RhLu [Pm$\bar{3}$m], relaxed using the r2SCAN functional by PBEsol + Boltzmann transport with a constant mean free path (remark: the same calculation in r2SCAN missed its lab check; the mean Hall coefficient's sign depends on the scattering that is assumed) => ordinary weak-field Hall coefficient at 295 K (negative if electron-like) -0.625 ×10⁻¹⁰ m³/C